Computed values

r2SCAN+rVV10 predicts that an F atom (bonded to Hf of the surface; accepting an H bond from O) of reacted HF (split into F (on Hf) and H (on O)) on amorphous HfO$_{2}$ surface with OH at an areal density of 6.7 nm⁻² (coverage 0.84 per nm²) (remark: one small patch, and a learned potential made the glass; other products may be lower) has a F–Hf bond length to the surface of 2.00 Å, a length of the hydrogen bond accepted from oxygen, measured between H and the acceptor of 1.97 Å and a z − z(top heavy atom of the adsorbate-free surface) of -1.7 Å.